- low-density non-crystalline InGaZnO4 (mass density 5.53 g/cm³), Zn atom (neighbours O at 1.87 and 1.98 Å; nearest metal Ga at 2.96 Å; 1.67 Å from the defect) with the most spin in its sphere at an O vacancy (charge +1; the missing O was bonded to 2 In, 1 Ga and 1 Zn; nearest metals Zn at 1.7 Å, Ga at 1.9 Å, In at 2.3 Å, In at 2.7 Å and Zn at 3.8 Å): HSE06 on r2SCAN geometries (remark: a learned potential made the glass; this form is never the stable one in HSE06) atomic s spin population ρ_s in the PAW sphere 0.099 electrons, spin-up minus spin-down p occupancy of the atom's PAW sphere 0.070 electrons, d-orbital spin population in the atom's PAW sphere -0.004 electrons
- Mn substituting for Al at the Σ3 (112)[1-10] symmetric tilt grain boundary in CsCl-type RhAl, one solute atom per 0.87 nm²: PBEsol (remark: not checked against measurements) ΔW_sep per solute atom (Rice-Wang), solute at the most stable site of either fracture surface, negative for embrittlement 0.34 eV
- OH-terminated α-cristobalite SiO2(101), 4.9 single SiOH/nm², reaction O-H* + SiH2I2 → O-SiH2I* + HI (first ligand exchange), 1.63 nm² supercell: transition-state theory on RPBE//r2SCAN+rVV10 (remark: r2SCAN+rVV10 missed its lab check on barriers) log10 of the rate in s⁻¹ per unoccupied site for gas-phase reactant at 1 Torr crossing the barrier at 100 °C -14.7, log10 of the rate in s⁻¹ per unoccupied site for gas-phase reactant at 1 Torr crossing the barrier at 200 °C -11.6, log10 of the rate in s⁻¹ per unoccupied site for gas-phase reactant at 1 Torr crossing the barrier at 300 °C -9.6, log10 of the rate in s⁻¹ per unoccupied site for gas-phase reactant at 1 Torr crossing the barrier at 400 °C -8.2
- a Si dangling bond (backed by two Si and one O) near the interface of La-doped HfO2/SiO2 on Si(001), 0.5 Å into the Si from interface 1, the upper (001) face of Si against SiO2: HISS (remark: one site in one model; one charge is only metastable; the same calculation in HSE06 failed its lab check) defect level (0/-1) above E_V of silicon 1.46 eV